- slab model of the orthorhombic Pca21 HfO<sub>2</sub> (001) surface (free-standing, 6 cation layers), polar axis c, with 3 H2O taken up on each face per 26 Å² cell, faces named by its polarization as cut: r²SCAN+rVV10 (remark: not checked against measurements) energy of the crystal that it was cut from relative to the bulk monoclinic (P21/c) phase 44.8 meV per cation
- Co(0001) (clean surface), F atom (in F5Mo; bonded to Mo, and to Co of the surface; one of 2 alike) of the adsorbed product of the step MoF6 → MoF5* + F*, coverage 1.19 per nm²: PBEsol ΔSCF on r²SCAN+rVV10 geometries (remark: not checked against measurements; the product may have lower forms) core-level F 1s binding-energy shift (relative to F bonded to Mo in gaseous MoF6, after adding the adsorbate-free surface's work function) -3.97 eV
- Hf_Zn near the a-Al<sub>2</sub>O<sub>3</sub>/a-InGaZn<sub>4</sub>O<sub>7</sub> interface, 2.3 Å into the amorphous InGaZn4O7 from interface 1: HSE (remark: one site in one model; shallow levels aren't counted) stable charge across the gap of amorphous InGaZn4O7 2 e
- otherwise H-covered Si(111), band of the antisymmetric deformation of GeH3 bonded to Si (2 modes per cell) at the reacting site after the step GeH4(g) → GeH3* + H* (at two neighbouring top atoms (bare Si and bare Si)), 1.2 nm² cell: rev-vdW-DF2 (remark: not checked against measurements; the product may have lower forms) infrared intensity (per cell, field normal to the surface) 0.0 km/mol